DFT-PBE predicts that a sheet of InS (+1.5% biaxial strain in its plane) has an ionisation energy of 6.26 eV.

DFT-PBE gives a freestanding sheet of GeSSe (at the lattice parameters of PtSSe) (remark: doubtful) an ionisation energy of 6.64 eV.

HSE06@PBE predicts that a freestanding sheet of HfSSe (uniaxial Δa/a0 = +3.2% at fixed transverse dimensions, with a the shortest lattice vector) (remark: doubtful) has an ionisation energy of 6.17 eV.

DFT-PBE gives a freestanding sheet of HfS2 an ionisation energy of 6.40 eV.

DFT-HSE06 predicts that a freestanding sheet of PtSSe (remark: doubtful) has an ionisation energy of 6.24 eV.

DFT-HSE06 gives a freestanding sheet of ordered HfS0.25Se1.75 an ionisation energy of 6.16 eV.

DFT-PBEsol predicts that a freestanding sheet of AsSbSeTe2 (remark: doubtful) has an ionisation energy of 4.85 eV.

rev-vdW-DF2 predicts that a freestanding sheet of GeSe has an ionisation energy of 4.77 eV.

HSE03 predicts that a freestanding sheet of ordered MoSe1.5S0.5 (remark: doubtful) has an ionisation energy of 5.92 eV.

DFT-PBE predicts that a freestanding sheet of MoS2 (uniaxially strained in-plane by -0.8%, normal to a shortest lattice vector) has an ionisation energy of 5.95 eV.

DFT-PBEsol gives a freestanding sheet of CdI2 an ionisation energy of 6.29 eV.

DFT-PBEsol gives a freestanding sheet of ReMo2NbS8 (strained +3% along both in-plane axes) an ionisation energy of 5.54 eV.